Rb3LuGe3O9 (Cmcm)
functional: r²SCAN
density: 4.48 g/cm³
cohesive energy: 4.93 eV/atom

K2SiP2 (Ibam)
functional: r2SCAN+rVV10
density: 2.10 g/cm³
energy above competing phases: -103 meV/atom
cohesive energy: 3.37 eV/atom

Ti2W3Tc (P4/mmm)
functional: GGA-PBEsol
density: 13.57 g/cm³
states at Fermi level: 0.65 per eV per atom

K2PdP2 (Cmcm)
functional: r²SCAN
density: 3.33 g/cm³
energy above competing phases: 207 meV/atom
cohesive energy: 2.95 eV/atom
states at Fermi level: 0.54 per eV per atom
measured: density = 3.142 g/cm³ (K2PdAs2 type, X-ray)

PdSe (P4_2/m)
functional: r²SCAN
density: 7.68 g/cm³
energy above competing phases: -22 meV/atom
cohesive energy: 3.70 eV/atom
states at Fermi level: 0.05 per eV per atom
measured: density = 7.8 g/cm³

ZrNBr (Pmmn)
functional: rev-vdW-DF2
density: 4.74 g/cm³
energy above competing phases: 44 meV/atom

CaMgCu2As2 (P-3m1)
functional: r²SCAN
density: 5.22 g/cm³
cohesive energy: 3.56 eV/atom
states at Fermi level: 0.018 per eV per atom

LiMg2Zn2P3 (Cm)
functional: r²SCAN
density: 3.12 g/cm³
energy above competing phases: 69 meV/atom
cohesive energy: 2.85 eV/atom

NaPd5 (P6/mmm)
functional: GGA-PBEsol
density: 8.91 g/cm³
states at Fermi level: 0.78 per eV per atom

As4Te3S3 (Pc)
functional: r2SCAN+rVV10
density: 4.77 g/cm³
energy above competing phases: 16 meV/atom
cohesive energy: 2.98 eV/atom

KB5C (Pm)
functional: r²SCAN
density: 2.50 g/cm³
energy above competing phases: 10 meV/atom
cohesive energy: 5.82 eV/atom

HgAsO3 (P6_3/mcm)
functional: r2SCAN+rVV10
density: 6.91 g/cm³
energy above competing phases: -4 meV/atom
cohesive energy: 3.56 eV/atom